{"formula": "δ-AuSn", "sg": "P63/mmc", "case": "Ir substituting for Sn, 1 in 16", "xc": "v2-sregTM", "density of electronic states g(E) within roughly 0.4 eV on either side of the Fermi level [states/eV per atom]": 0.411}
{"formula": "LaZn3Al", "sg": "I4mm", "case": "(100) surface, 8.6 Å film", "xc": "DFT-PBEsol", "surface energy γ [J/m²]": 1.29}
{"formula": "Ba1 In9 Ir2", "sg": "P6/mmm", "case": "In-site Cd (10-fold site), 1 out of 18", "xc": "vdW-DF-cx", "remark": "doubtful: it includes the strain energy of another functional's geometry", "substitution energy [eV]": -0.04}
{"formula": "B2 Ir1 La2 N2 Rh1", "sg": "P-4m2", "xc": "DFT-PBEsol", "average volume per atom [Å³ per atom]": 13.8}
{"formula": "Cd1 Hg4 S1 Se4", "sg": "F222", "case": "Hg-site In (next to 4 Se), 1 out of 12", "xc": "DFT-HSE06", "theoretical HOMO-LUMO gap [eV]": 0.000}
{"formula": "Br4 Cs2 I2 Th1", "sg": "I4/mmm", "xc": "DFT-r2SCAN", "theoretical E_g [eV]": 3.97}
{"formula": "CaPdCuZn", "sg": "R3m", "case": "La substituting for Ca, 1 in 8", "xc": "PET-OMAD-S (machine-learned potential)", "substitution energy [eV]": -0.23}
{"formula": "C1 V2", "sg": "P-3m1", "case": "vanadium-site Ir, 1 out of 18", "xc": "DFT-r2SCAN", "substitution energy [eV]": 0.94}
{"formula": "L12 Fe3Ge", "xc": "PET-OMat-S (machine-learned potential)", "Voigt–Reuss–Hill shear modulus [GPa]": 64.40, "isotropic Young's modulus in the Voigt–Reuss–Hill (VRH) scheme [GPa]": 168.7, "elastic modulus C11 [GPa]": 193.6, "elastic modulus C12 [GPa]": 124.8, "elastic modulus C44 [GPa]": 97.89, "Poisson's ratio (Voigt–Reuss–Hill average)": 0.310}
{"formula": "Ga2 Ge1 O5", "sg": "Pnnm", "xc": "PBEsol+D3(BJ)", "remark": "doubtful: it includes the strain energy of another functional's geometry", "E_f [eV per atom]": -1.84}
{"formula": "H4 K1 Rb3", "sg": "Pm-3m", "xc": "DD-r2SCANH", "theoretical largest gap near E_F [eV]": 5.331, "theoretical HOMO-LUMO gap [eV]": 5.331}
{"formula": "Ag1 Cu2 P1 S4", "sg": "Pmn21", "case": "Cu-site Pd, 1 out of 8", "xc": "PBEsol+DMFT", "largest paramagnetic-state d-shell local moment at long times [μ_B]": 0.027, "largest instantaneous d-shell magnetic moment [μ_B]": 0.467}
{"formula": "Ga7 Pd1 Y2", "sg": "P4mm", "xc": "DFT-HSE06", "density of electronic states g(E) within roughly 0.4 eV on either side of the Fermi level [states/eV per atom]": 0.232}
{"formula": "Rb2MgCdF6", "sg": "Fm-3m", "xc": "SevenNet-l3i5 (machine-learned potential)", "average volume per atom [Å³ per atom]": 15.9}
{"formula": "Ge1 Hf2 Si7 Ti2", "sg": "C2", "case": "Ge-site Zn, 1 out of 4", "xc": "r2SCAN+D3(BJ)", "substitution energy [eV]": 0.85}
{"formula": "Zr4NiAg", "sg": "P4/mcc", "case": "(101) surface, 8.2 Å film", "xc": "DFT-PBEsol", "surface energy γ [J/m²]": 1.75}
{"formula": "pyrite-type palladium pernitride", "case": "Pd-site Be, 1 out of 8", "xc": "LAK", "theoretical HOMO-LUMO gap [eV]": 0.000}
{"formula": "MgSi2O5", "sg": "Cmcm", "case": "(001) surface, 9.6 Å film", "xc": "HSE12s", "valence band maximum below the vacuum level [eV]": 8.76}
{"formula": "(11-20)-oriented Au1 Ba1 In1 Zn1 surface", "sg": "R3m", "case": "11.4-Å-thick slab", "xc": "DFT (LDA)", "remark": "doubtful", "density of electronic states g(E) within roughly 0.2 eV on either side of the Fermi level [states/eV per atom]": 0.497}
{"formula": "Cd2 Mg2 S3 Se1", "sg": "Pmmm", "xc": "DFT-PBEsol", "average volume per atom [Å³ per atom]": 19.5}
{"formula": "WPt5", "sg": "R32", "case": "(10-10) surface, 8.3 Å film", "xc": "DFT (LDA)", "work function [eV]": 5.13}
{"formula": "(100)-oriented Cl2 Cs2 F2 Pb1 surface", "sg": "I4/mmm", "case": "12.2-Å-thick slab", "xc": "DFT-HSE06", "conduction band minimum below the vacuum level [eV]": 1.08}
{"formula": "Al2 Sr1 Te4", "sg": "P4/nbm", "xc": "DFT-HSE06", "theoretical E_g [eV]": 2.18}
{"formula": "As2 Ga3 In1 P2", "sg": "Amm2", "case": "neutral Ga monovacancy (site 1 of 2), 32-site supercell", "xc": "DFT-r2SCAN", "mean radial displacement of the defect's first coordination shell (positive outward) [angstrom]": -0.137, "maximum atomic displacement in the host lattice [angstrom]": 0.354}
{"formula": "Mg1 Pt6 Sn1", "sg": "P4/mmm", "case": "neutral antisite Pt on the Sn sublattice, 32-site supercell", "xc": "mBEEF", "density of electronic states g(E) within roughly 0.4 eV on either side of the Fermi level [states/eV per atom]": 0.771}
{"formula": "As1 In8 N7", "sg": "Pm", "case": "neutral N monovacancy (site 2 of 7), 32-site supercell", "xc": "HSE12s", "density of electronic states g(E) within roughly 0.4 eV on either side of the Fermi level [states/eV per atom]": 0.111}
{"formula": "zinc gallate spinel", "xc": "DFT-HSE06", "theoretical largest gap near E_F [eV]": 4.384, "theoretical HOMO-LUMO gap [eV]": 4.384}
{"formula": "Al2 Ir1 Ru3 Ta2", "sg": "P4mm", "xc": "DFT-r2SCAN", "E_f [eV per atom]": -0.73}
{"formula": "AuAsS4", "sg": "P-1", "xc": "DD-PBE0", "theoretical largest gap near E_F [eV]": 2.145, "theoretical HOMO-LUMO gap [eV]": 2.145}
{"formula": "Be1 Mg2 S4 Zn1", "sg": "C2", "xc": "SOGGA11", "average volume per atom [Å³ per atom]": 20.0}
{"formula": "calcium carbonate-IIIb", "case": "neutral Ca monovacancy (8-fold site), 40-atom simulation cell, with respect to the elemental phases", "xc": "MACE-MPA-0 (machine-learned potential)", "formation enthalpy [eV]": 8.47}
{"formula": "GaBNP", "sg": "C2/m", "xc": "rVV10", "theoretical smallest direct gap [eV]": 1.725}